Simulation summary

We ran RPBE on r2SCAN geometries on Mg migration by the vacancy mechanism in Mo3Al in Pm-3n (on Mo's site, paired with a vacancy of Mo) (remark: not checked against measurements) and found that its binding energy of the solute–vacancy pair (positive values mean binding) is 1.04 eV.
When vacancy-mediated Cd diffusion in RuSi (ruthenium monosilicide) in Pm-3m (substitutional on the Ru site, paired with V_Ru) is calculated with r2SCAN (remark: not checked against measurements; may not be converged with the cell's size), the binding energy of the solute–vacancy pair (positive values mean binding) is 0.37 eV.
We ran optB86b-vdW on r2SCAN geometries on vacancy-mediated Sc diffusion in RhSi (rhodium silicide) in Pnma (substitutional on the Rh site, paired with a Rh vacancy, b < a < c setting) (remark: not checked against measurements) and found that its binding energy of the solute–vacancy pair (positive values mean binding) is 0.44 eV.
When vacancy-mediated Ca diffusion in MoN (molybdenum mononitride) in Pnma (on the Mo site, paired with a V_Mo, axes b < c < a) is calculated with optB86b-vdW on r2SCAN geometries (remark: not checked against measurements; the perfect host can distort, which makes this less sure; a structure wasn't relaxed in its final electronic state), the binding energy of the solute–vacancy pair (positive values mean binding) is 0.55 eV.
We ran PBEsol on r2SCAN geometries on Os migration by the vacancy mechanism in TaN in P-62m (on Ta's site, paired with a vacancy of Ta) (remark: not checked against measurements; may not be converged with the cell's size) and found that its binding energy of the solute–vacancy pair (positive values mean binding) is 0.28 eV.
When Si migration by the vacancy mechanism in Au in Fm-3m (on Au's site, paired with a vacancy of Au) is calculated with RPBE on r2SCAN geometries (remark: not checked against measurements; the host rearranges differently round the pair and the lone vacancy), the binding energy of the solute–vacancy pair (positive values mean binding) is 0.17 eV.
When Pd migration by the vacancy mechanism in W2C in P-31m (on W's site, paired with a vacancy of W) is calculated with PBEsol on r2SCAN geometries (remark: not checked against measurements), the binding energy of the solute–vacancy pair (positive values mean binding) is 0.28 eV.
We ran PBEsol on r2SCAN geometries on vacancy-mediated K diffusion in HfN (hafnium nitride) in Fm-3m (substitutional on the Hf site, paired with V_Hf) (remark: not checked against measurements) and found that its binding energy of the solute–vacancy pair (positive values mean binding) is 0.03 eV.
When vacancy-mediated Bi diffusion in Ti3SiC2 (titanium silicon carbide) in P6_3/mmc (substitutional on the Si site, paired with V_Si) is calculated with optB86b-vdW on r2SCAN geometries (remark: not checked against measurements), the binding energy of the solute–vacancy pair (positive values mean binding) is 0.13 eV.
When Mn migration by the vacancy mechanism in AuAl2 in Fm-3m (on Al's site, paired with a vacancy of Al) is calculated with RPBE on r2SCAN geometries (remark: not checked against measurements), the binding energy of the solute–vacancy pair (positive values mean binding) is 0.02 eV.
When vacancy-mediated Sc diffusion in RuAl (ruthenium aluminide) in Pm-3m (substitutional on the Al site, paired with V_Al) is calculated with optB86b-vdW on r2SCAN geometries (remark: not checked against measurements; a structure wasn't relaxed in its final electronic state; the vacancy wasn't relaxed in its final electronic state; in the lowest pair an atom of Ru has filled the Al vacancy and left its own site empty), the binding energy of the solute–vacancy pair (positive values mean binding) is 0.14 eV.
When vacancy-mediated Ir diffusion in TiSi2 (titanium disilicide) in Fddd (on the Ti sublattice, in a pair with one Ti vacancy, cell setting with a < b < c) is calculated with PBEsol on r2SCAN geometries (remark: not checked against measurements), the binding energy of the solute–vacancy pair (positive values mean binding) is 0.46 eV.